| Compound | Space group | Case | Theory | Remark | Result |
|---|---|---|---|---|---|
| InGaZnO₄ with an amorphous structure | - | Ga atom (bonded to 5 O; 3.93 Å from the defect) at an O vacancy holding one H (charge +1; as H on metal; the missing O was bonded to 2 In and 2 Zn; nearest metals In at 2.0 Å, Zn at 2.2 Å, Zn at 2.2 Å, In at 2.6 Å and Zn at 3.2 Å) | HSE06 on r2SCAN geometries | such values missed their lab check; a learned potential made the glass | quadrupole coupling C_Q of ⁷¹Ga 16.8 MHz |
| H/Si₀.₅Ge₀.₅(100)-(2×1) (two H per dimer, one on each atom) | - | tetrakis(dimethylamido)hafnium adsorbed, A = 1.22 nm² per cell | r2SCAN+rVV10 | not checked against measurements; one random arrangement of the alloy | molecular adsorption energy (negative if bound) -0.69 eV |
| CNH* dissociation into CN* and H* on the Si-terminated C49-TiSi₂(021) surface (a < c < b) | - | - | harmonic transition-state theory on RPBE//rev-vdW-DF2 | - | log10 of the forward rate constant in s⁻¹ (200 °C) 6.4; log10 of the forward rate constant in s⁻¹ (300 °C) 7.7; log10 of the forward rate constant in s⁻¹ (400 °C) 8.7; log10 of the backward rate constant in s⁻¹ (300 °C, per site at unit coverages) 6.3 |
| isolated Mo atom on suspended single-layer h-BN containing a V_B, strained 2% biaxially in tension | - | adsorbed state, relaxed | r2SCAN+rVV10 | - | Bader charge of Mo 1.43 e; Hirshfeld moment of Mo 2.56 μB; net spin moment 3 μB; shortest Mo-N distance 1.94 Å |
| OH-terminated amorphous TiO₂ (4.1 OH nm⁻²) | - | reaction O-H* + MoO2Br2 → O-MoOBr2(OH)*, 1.46 nm² slab cell, gas phase at 10 Pa | transition-state theory on ωB97M-V//r2SCAN+rVV10 | r2SCAN+rVV10 missed its lab check on sticking probabilities; a higher saddle may lie on the way; an unconfirmed saddle; from a constrained structure, not a true saddle; one patch of a glass that a learned potential made; with estimated vibrations | log10 of the rate constant of the reaction from the adsorbed state in s⁻¹ (250 °C) 2.7 |
| gas-phase protolysis Co(tmeda)Cl2 + HI → Co(tmeda)ClI + HCl | - | tmeda: tetramethylethylenediamine | ωB97X-D3(BJ) | - | reaction entropy at 298 K and 1 bar -0.5 J/(mol K); zero-point contribution to the reaction enthalpy 2.7 kJ/mol |
| 4H-SiC | P63mc | W on Si's site, on the quasi-cubic site of Si, net spin 0 μB at charge +2 and 1 μB at charge +1 | HISS | such values missed their lab check | vertical emission energy if radiative (electron capture at charge +2) 2.15 eV; vertical photoionization energy (electron release from charge +1) 2.90 eV; vertical emission energy if radiative (hole capture at charge +1) 0.78 eV; vertical photoionization energy (hole release from charge +2) 1.53 eV |
| isolated neutral Fe–Sn diatomic system | - | spin-polarized (unrestricted), lowest state found | scalar-relativistic MP2 | unlike r2SCAN's | net number of unpaired spins (1 Å apart) 2; net number of unpaired spins (1.4 Å apart) 0.00; net number of unpaired spins (1.6 Å apart) 6; net number of unpaired spins (2 Å apart) 6 |
| TiB | Pnma | single-crystalline, (100) top surface, I ∥ [010], specularity parameter p = 0 at all surfaces | r2SCAN + a Boltzmann size-effect model | not checked against measurements; its bulk resistivity comes from a calculation that missed its lab check | thin-film resistivity at 295 K (5 nm thick) 13.7 μΩ cm; thin-film resistivity at 295 K (10 nm thick) 11.5 μΩ cm; thin-film resistivity at 295 K (20 nm thick) 10.4 μΩ cm |
| W | Im3̄m | isotropic in-plane tensile strain, (100) orientation, out-of-plane lattice spacing optimized | r²SCAN | - | strain normal to the plane (at 0.8% biaxial strain) -0.6 %; strain normal to the plane (at 2% biaxial strain) -1.4 %; strain normal to the plane (at 4% biaxial strain) -2.7 %; strain normal to the plane (at 6% biaxial strain) -4.0 %; strain normal to the plane (at 8% biaxial strain) -5.5 %; strain normal to the plane (at 9% biaxial strain) -6.5 % |
| pristine β-Si₃N₄(0001) | - | surface N atom (bonded to H and 2 Si; 0.3 Å below the adsorbate-free surface's top heavy atom) beside reacted H2S (split into SH (on Si) and H (on N)), θ = 0.67 nm⁻² | PBEsol ΔSCF on r2SCAN+rVV10 geometries | its lab check passed, but had no case like this; the surface is metastable, as it has a lower form; other products may be lower | core-level N 1s binding energy (from the vacuum level of the adsorbate-free surface, calibrated to one measured line) 403.42 eV; core-level N 1s binding-energy shift (relative to the substrate's own line) 0.61 eV |
| gaseous GaCl2(StBu) | - | name: (tert-butanethiolato)dichlorogallium | ωB97M-V//ωB97X-D3(BJ) | - | S 3p share of the orbital emptied by vertical ionization 84 %; C 2p share of the orbital emptied by vertical ionization 4 %; Ga 4p share of the orbital emptied by vertical ionization 4 %; root-mean-square radius of the orbital emptied by vertical ionization 1.6 Å |